Q: What does PBE+D3 give for Si$_{5}$GeN$_{8}$ (Pm, No. 6) (under biaxial strain of +1% in the (001) plane)?
A: The electron effective mass is 0.52 m₀.

Q: What does PBEsol give for ZnPbS$_{2}$ (Pmmn, No. 59)?
A: The electron effective mass is 0.28 m₀.

Task: estimate the r²SCAN+rVV10 result for Al$_{2}$SeS (R3m, No. 160).
Answer: electron effective mass 0.50 m₀

Task: estimate the RPBE result for MgCdZn$_{2}$O$_{4}$ (Pmm2, No. 25) (under biaxial strain of -3% in the (100) plane).
Answer: electron effective mass 0.19 m₀